| formula | case | functional | remark | Zn 1s binding energy shift without final-state effects, relative to the Zn average in the defect-free film [eV] | defect-induced initial-state shift in the Zn 1s binding energy of the same atom [eV] |
|---|---|---|---|---|---|
| amorphous GaZnO_x (Ga/Zn = 1/5) | Zn atom (with a share of the trapped electrons; neighbours O at 1.99, 2.00 and 2.12 Å; nearest metal Ga at 2.43 Å; 2.71 Å from the defect) at interstitial H (charge -1; as a hydroxyl; nearest metals Zn at 2.4 Å, Zn at 2.6 Å, Zn at 2.7 Å, Zn at 2.7 Å and Zn at 2.7 Å) | DFT (r2SCAN) | not checked against measurements; a learned potential made the glass; metals trap two of the electrons, and in HSE06 such forms are almost never as stable as charge +1; includes a lasting rearrangement of the glass; without the cell's charged background, about 0.2 eV higher per unit of positive charge; with the core hole its sign may differ | 0.49 | 0.62 |
| amorphous InZnO_x (In/Zn = 1/5) | Zn atom (bonded to 4 O; 3.19 Å from the defect) at two interstitial H from a split H2 (charge 0; as one H on metal and a hydroxyl; the metals nearest to either H are Zn at 1.6 Å, Zn at 2.4 Å, Zn at 2.5 Å, In at 2.6 Å and In at 2.7 Å) | DFT (r2SCAN) | not checked against measurements; a learned potential made the glass; includes a lasting rearrangement of the glass; with the core hole its sign may differ | -0.25 | -0.12 |
| amorphous GaZnO_x (Ga/Zn = 1/2) | Zn atom (bonded to 4 O; 3.95 Å from the defect) at an O vacancy (charge 0; the missing O was bonded to 3 Ga; nearest metals Ga at 1.4 Å, Ga at 1.7 Å, Ga at 2.4 Å, Zn at 3.4 Å and Zn at 3.7 Å) | DFT (r2SCAN) | not checked against measurements; a learned potential made the glass; includes a lasting rearrangement of the glass; with the core hole its sign may differ | 0.11 | -0.07 |
| amorphous In-Ga-Zn oxide (In:Ga:Zn = 1:4:1) | Zn atom (bonded to 4 O; 2.55 Å from the defect) at interstitial H (charge -1; as a hydroxyl; nearest metals Zn at 2.4 Å, Ga at 2.5 Å, Zn at 2.6 Å, Ga at 2.6 Å and In at 3.1 Å) | DFT (r2SCAN) | not checked against measurements; a learned potential made the glass; metals trap two of the electrons, and in HSE06 such forms are almost never as stable as charge +1; includes a lasting rearrangement of the glass; without the cell's charged background, about 0.2 eV higher per unit of positive charge; with the core hole its sign may differ | 0.24 | -0.09 |
| amorphous In-Ga-Zn oxide (In:Ga:Zn = 1:1:4) | Zn atom (bonded to 4 O; 3.47 Å from the defect) (the higher in shift of 2 such) at an O vacancy (charge 0; the missing O was bonded to 2 Ga and 2 Zn; nearest metals Ga at 1.5 Å, Ga at 1.6 Å, Zn at 2.5 Å, Zn at 2.8 Å and Zn at 3.3 Å) | DFT (r2SCAN) | not checked against measurements; a learned potential made the glass; includes a lasting rearrangement of the glass; with the core hole its sign may differ | 0.04 | -0.09 |
| amorphous In-Ga-Zn oxide (In:Ga:Zn = 5:1:3) | Zn atom (bonded to 5 O; 2.38 Å from the defect) at interstitial H (charge +1; as a hydroxyl; nearest metals Zn at 2.4 Å, Ga at 2.4 Å, In at 2.4 Å, In at 2.5 Å and Zn at 2.6 Å) | DFT (r2SCAN) | not checked against measurements; a learned potential made the glass; without the cell's charged background, about 0.2 eV higher per unit of positive charge; with the core hole its sign may differ | 0.31 | 0.35 |
| amorphous mixed oxide of indium, gallium and zinc in the atomic proportions 2:3:1 | Zn atom (neighbours O at 1.96, 1.97 and 2.06 Å; H at 1.82 Å; nearest metal Ga at 2.97 Å; 1.82 Å from the defect) at an O vacancy with one H 2.5 Å away (charge -1; as H on metal; the missing O was bonded to 2 In, 1 Ga and 1 Zn; the metals nearest to the vacant site are In at 1.6 Å, Ga at 1.7 Å, Zn at 2.3 Å, In at 2.6 Å and In at 3.5 Å) | DFT (r2SCAN) | not checked against measurements; a learned potential made the glass; metals trap two of the electrons, and in HSE06 such forms are almost never as stable as charge +1; without the cell's charged background, about 0.2 eV higher per unit of positive charge; with the core hole its sign may differ | 0.65 | 0.37 |
| amorphous mixed oxide of indium, gallium and zinc in the atomic proportions 2:1:2 | Zn atom (bonded to 4 O; 2.31 Å from the defect) at an O vacancy holding one H (charge -1; as H on metal; the missing O was bonded to 2 In and 1 Ga; nearest metals Ga at 1.6 Å, In at 1.6 Å, In at 2.8 Å, Ga at 3.2 Å and Zn at 3.5 Å) | DFT (r2SCAN) | not checked against measurements; a learned potential made the glass; it may ionize in a larger cell; metals trap two of the electrons, and in HSE06 such forms are almost never as stable as charge +1; without the cell's charged background, about 0.2 eV higher per unit of positive charge; with the core hole its sign may differ | 0.03 | 0.36 |